Calculations on La3PdN (space group P2/m) with r²SCAN+rVV10 yield a ⟨V_Bader⟩(La) of 25.1 Å³, a ⟨V_Bader⟩(Pd) of 33.2 Å³ and a ⟨V_Bader⟩(N) of 15.3 Å³.

With DFT (r2SCAN), we obtain for ScHfCr4 (space group F222) a ⟨V_Bader⟩(Sc) of 11.8 Å³, a ⟨V_Bader⟩(Hf) of 18.6 Å³ and a ⟨V_Bader⟩(Cr) of 18.1 Å³.

Calculations on ZrCo6Ga5 (space group Cmmm) with DFT (r2SCAN) yield a ⟨V_Bader⟩(Zr) of 12.1 Å³, a ⟨V_Bader⟩(Co) of 12.6 Å³ and a ⟨V_Bader⟩(Ga) of 12.3 Å³.

Calculations on CuMoO4 (copper molybdate) (space group P-1) with r²SCAN+U yield a ⟨V_Bader⟩(Cu) of 9.4 Å³, a ⟨V_Bader⟩(Mo) of 9.3 Å³ and a ⟨V_Bader⟩(O) of 13.4 Å³.

With DFT (r2SCAN), we obtain for Mg2Ag8In (space group Imm2) a ⟨V_Bader⟩(Mg) of 6.6 Å³, a ⟨V_Bader⟩(Ag) of 21.2 Å³ and a ⟨V_Bader⟩(In) of 19.9 Å³.

Calculations on Nb8C2N (space group C2/m) with DFT (r2SCAN) yield a ⟨V_Bader⟩(Nb) of 16.4 Å³, a ⟨V_Bader⟩(C) of 11.6 Å³ and a ⟨V_Bader⟩(N) of 9.8 Å³.

With DFT (r2SCAN), we obtain for Ag8OF6 (space group R-3) a ⟨V_Bader⟩(Ag) of 17.4 Å³, a ⟨V_Bader⟩(O) of 10.1 Å³ and a ⟨V_Bader⟩(F) of 12.5 Å³.

Calculations on RbHgMnBr5 (space group C2/c) with r²SCAN+U+rVV10 yield a ⟨V_Bader⟩(Rb) of 28.8 Å³, a ⟨V_Bader⟩(Hg) of 22.0 Å³, a ⟨V_Bader⟩(Mn) of 15.2 Å³ and a ⟨V_Bader⟩(Br) of 39.8 Å³.

Calculations on La12Fe6In (space group Im-3) with DFT (r2SCAN) yield a ⟨V_Bader⟩(La) of 29.3 Å³, a ⟨V_Bader⟩(Fe) of 24.5 Å³ and a ⟨V_Bader⟩(In) of 46.0 Å³.

With r²SCAN+U, we obtain for Zn3MnO4 (space group Pmn2_1) a ⟨V_Bader⟩(Zn) of 10.6 Å³, a ⟨V_Bader⟩(Mn) of 11.8 Å³ and a ⟨V_Bader⟩(O) of 13.5 Å³.

With DFT (r2SCAN), we obtain for Zr4Bi2AsP (space group P-3m1) a ⟨V_Bader⟩(Zr) of 15.4 Å³, a ⟨V_Bader⟩(Bi) of 33.9 Å³, a ⟨V_Bader⟩(As) of 26.4 Å³ and a ⟨V_Bader⟩(P) of 24.7 Å³.

With DFT (r2SCAN), we obtain for Eu2TeF2 (space group I4/mmm) a ⟨V_Bader⟩(Eu) of 19.6 Å³, a ⟨V_Bader⟩(Te) of 43.9 Å³ and a ⟨V_Bader⟩(F) of 13.8 Å³.

Calculations on FeCo3 (space group P2_1/m) with DFT (r2SCAN) yield a ⟨V_Bader⟩(Fe) of 10.9 Å³ and a ⟨V_Bader⟩(Co) of 11.3 Å³.

With r²SCAN+rVV10, we obtain for C11H11N9O3 (space group P-1) a ⟨V_Bader⟩(C) of 7.4 Å³, a ⟨V_Bader⟩(H) of 4.6 Å³, a ⟨V_Bader⟩(O) of 17.4 Å³ and a ⟨V_Bader⟩(N) of 13.7 Å³.

Calculations on Y4Sc3 (space group C2/m) with DFT (r2SCAN) yield a ⟨V_Bader⟩(Y) of 28.1 Å³ and a ⟨V_Bader⟩(Sc) of 31.7 Å³.

Calculations on BeC4O4·4H2O (space group Cmcm) with r²SCAN+rVV10 yield a ⟨V_Bader⟩(Be) of 1.3 Å³, a ⟨V_Bader⟩(H) of 1.5 Å³, a ⟨V_Bader⟩(C) of 8.9 Å³ and a ⟨V_Bader⟩(O) of 17.1 Å³.

Calculations on Zr5Ru (space group C2/m) with DFT (r2SCAN) yield a ⟨V_Bader⟩(Zr) of 20.4 Å³ and a ⟨V_Bader⟩(Ru) of 25.5 Å³.

With DFT (r2SCAN), we obtain for Nb3Cu2N (space group P4_132) a ⟨V_Bader⟩(Nb) of 14.2 Å³, a ⟨V_Bader⟩(Cu) of 14.6 Å³ and a ⟨V_Bader⟩(N) of 9.7 Å³.

With DFT (r2SCAN), we obtain for V2Ni9Sn (space group P4/mmm) a ⟨V_Bader⟩(V) of 9.2 Å³, a ⟨V_Bader⟩(Ni) of 11.6 Å³ and a ⟨V_Bader⟩(Sn) of 14.8 Å³.

Calculations on Ca6AuBi5 (space group Cmmm) with r²SCAN+rVV10 yield a ⟨V_Bader⟩(Ca) of 15.3 Å³, a ⟨V_Bader⟩(Au) of 36.7 Å³ and a ⟨V_Bader⟩(Bi) of 44.5 Å³.

Calculations on Sr3Cu2Ga4 (space group C2/m) with DFT (r2SCAN) yield a ⟨V_Bader⟩(Sr) of 20.4 Å³, a ⟨V_Bader⟩(Cu) of 23.8 Å³ and a ⟨V_Bader⟩(Ga) of 27.9 Å³.

With DFT (r2SCAN), we obtain for Pd15PtSn4 (space group P4/mmm) a ⟨V_Bader⟩(Pd) of 15.8 Å³, a ⟨V_Bader⟩(Pt) of 17.5 Å³ and a ⟨V_Bader⟩(Sn) of 15.4 Å³.

Calculations on Cs4PaNp3S12 (space group Im-3m) with r²SCAN+rVV10 yield a ⟨V_Bader⟩(Cs) of 34.6 Å³, a ⟨V_Bader⟩(Pa) of 18.6 Å³, a ⟨V_Bader⟩(Np) of 18.3 Å³ and a ⟨V_Bader⟩(S) of 30.0 Å³.

With r²SCAN+rVV10, we obtain for Sn2SeS3 (space group R-3m) a ⟨V_Bader⟩(Sn) of 14.9 Å³, a ⟨V_Bader⟩(Se) of 30.9 Å³ and a ⟨V_Bader⟩(S) of 28.2 Å³.